Simulation summary

Formula; Space group; Functional; Result
Y₁₁Cu₄Al₉; Cmmm; r2SCAN meta-GGA; "average Bader volume per Y atom 17.2 Å3; average Bader volume per Cu atom 22.5 Å3; average Bader volume per Al atom 27.8 Å3"
Ni₅Ir₂Ga; Fmmm; r2SCAN meta-GGA; "average Bader volume per Ni atom 10.6 Å3; average Bader volume per Ir atom 15.9 Å3; average Bader volume per Ga atom 11.2 Å3"
Ca₂CuZn₂As₃; P6₃/mmc; r2SCAN meta-GGA; "average Bader volume per Ca atom 13.8 Å3; average Bader volume per Cu atom 16.9 Å3; average Bader volume per Zn atom 15.2 Å3; average Bader volume per As atom 29.6 Å3"
Sc₃Sb₂; Pnma; r2SCAN meta-GGA; "average Bader volume per Sc atom 14.6 Å3; average Bader volume per Sb atom 39.7 Å3"
WCo₂RuP₄; P6̄m2; r2SCAN meta-GGA; "average Bader volume per W atom 14.1 Å3; average Bader volume per Co atom 9.5 Å3; average Bader volume per Ru atom 14.2 Å3; average Bader volume per P atom 14.1 Å3"
Ni4IrCu; C2/m; r2SCAN meta-GGA; "average Bader volume per Ni atom 10.4 Å3; average Bader volume per Ir atom 16.2 Å3; average Bader volume per Cu atom 10.4 Å3"
K₂AtCl; R3̄m; r2SCAN+rVV10; "average Bader volume per K atom 22.5 Å3; average Bader volume per At atom 63.3 Å3; average Bader volume per Cl atom 41.8 Å3"
Cs₂Li₂PuTe₄; C2/m; r2SCAN+rVV10; "average Bader volume per Cs atom 39.9 Å3; average Bader volume per Li atom 4.0 Å3; average Bader volume per Pu atom 22.4 Å3; average Bader volume per Te atom 51.6 Å3"
LiBaInBr₄; P2₁/m; r2SCAN+rVV10; "average Bader volume per Li atom 3.6 Å3; average Bader volume per Ba atom 28.1 Å3; average Bader volume per In atom 30.6 Å3; average Bader volume per Br atom 39.0 Å3"
Sr₃PtAu; P2₁/c; r2SCAN meta-GGA; "average Bader volume per Sr atom 24.7 Å3; average Bader volume per Pt atom 43.0 Å3; average Bader volume per Au atom 47.1 Å3"
Rh2Ga; Pnma; r2SCAN meta-GGA; "average Bader volume per Rh atom 15.3 Å3; average Bader volume per Ga atom 10.6 Å3"
C₈H₄FNO₂; P2₁/c; r2SCAN+rVV10; "average Bader volume per C atom 8.7 Å3; average Bader volume per H atom 5.2 Å3; average Bader volume per O atom 18.7 Å3; average Bader volume per N atom 13.2 Å3; average Bader volume per F atom 16.4 Å3"